Simulation summary

Crystal  Case  Functional  Remark  Lattice kinetic energy of the slab at time 43.4 fs [eV]  Lattice kinetic energy of the slab at time 61.1 fs [eV]  Lattice kinetic energy of the slab at time 99.3 fs [eV]  Lattice kinetic energy of the slab at time 117.3 fs [eV]  Lattice kinetic energy of the slab at time 132.3 fs [eV]  Lattice kinetic energy of the slab at time 162.3 fs [eV]
m-HfO2(-111) fluorinated to 18.3 F atoms/nm²  one impact of a neutral 25 eV Ar atom, incident along the normal, aimed at a point 0.1 Å from the highest Hf atom, on a line that passes 0.54 Å from F 1.8 Å above the top and 0.10 Å from Hf at the top, slab at 0 K, depths below the host's highest atom, negative above it  r2SCAN molecular dynamics  one trajectory, not a mean  12.46  9.64  8.90  8.67  8.10  7.57